Simulation summary

* Y4N3S (R-3m): DFT (r2SCAN) density 5.52 g/cm3, formation energy with respect to competing phases 1 meV per atom, energy of cohesion 6.26 eV atom⁻¹, electronic DOS g(EF) 0.17 per eV per atom